Computed values

Within hybrid DFT (HSE06), Li4Zn3 in I4/mmm is found to have a density of states within about 0.2 eV of the Fermi level of 0.267 states/eV per atom.
Within r²SCAN+SOC, Y8C2BiPb3 in Amm2 is found to have a formation energy of -0.83 eV/atom.
SrCuTeO6 in P-31c, No. 163 was studied in SevenNet-l3i5 (machine-learned potential), where its volume equals 14.0 Å³/atom.
Nb6FeSb2 in P-62m, No. 189 was studied in DFT (LDA), where its density of states within about 0.2 eV of the Fermi level equals 0.756 states/eV per atom.
Within DFT (LDA), TiMoCo6 in P-6m2, No. 187 (-3% biaxial strain parallel to (0001)) is found to have a density of states within about 0.2 eV of the Fermi level of 0.928 states/eV per atom.
Within mBEEF, Zr3MoSe2Te6 in P2/m, No. 10 (remark: doubtful: it includes the strain energy of another functional's geometry) is found to have a formation energy of -0.80 eV/atom.
Within GW (G0W0@r²SCAN), K2LaNb5O15 in P4/mbm, No. 127 (-3.6% biaxial strain parallel to (001)) is found to have a computed smallest direct gap of 3.490 eV.
Within hybrid DFT (HSE06), Pb6CdSnSe8 in P2/m (-1.5% uniaxial strain along [100]) is found to have a computed smallest direct gap of 0.450 eV, an energy relative to the unstrained cell of 1.152 meV/atom and a uniaxial stress, positive in tension of -0.838 GPa.
BeCu2GeTe4 in I-4, No. 82 was studied in PET-OMAD-S+D3(BJ) (machine-learned potential), where its lowest optical phonon at the zone centre (negative if imaginary) equals 54.12 cm⁻¹.
Ga3B3As4Sb2 in P3m1, No. 156 (fixed Al3B3As4Sb2 cell) was studied in DFT-PBEsol, where its reflectance at 589 nm equals 39.30 %, its refractive index at 589 nm equals 4.179, its extinction coefficient at 589 nm equals 0.844, its refractive index at 193 nm equals 1.109 and its extinction coefficient at 193 nm equals 2.776.
Within DFT-PBEsol, Rh2ZnAuBi8 in I4/mmm, No. 139 is found to have a bulk modulus of 80 GPa.
Cs2ThBr6 in Fm-3m, No. 225 was studied in hybrid DFT (HSE06), where its computed smallest direct gap equals 5.478 eV.
Within PET-OMat-S (machine-learned potential), Y6Si2PTe3 in C2/m, No. 12 (ε_biax = +3% in the (001) plane, all other strains zero) is found to have an energy relative to the unstrained cell of 20.86 meV/atom and a mean in-plane stress, positive in tension of 3.879 GPa.
TaMoW6 in Cmmm was studied in TM (remark: doubtful: it includes the strain energy of another functional's geometry), where its formation energy equals -0.05 eV/atom.
Within hybrid DFT (HSE06), Ga2Te5 in C2/m (remark: doubtful: it includes the strain energy of another functional's geometry) is found to have a formation energy of -0.02 eV/atom.
Within DFT-PBEsol, HfAu5Zn4 in P4/mmm, No. 123 is found to have a density of states within about 0.2 eV of the Fermi level of 0.377 states/eV per atom.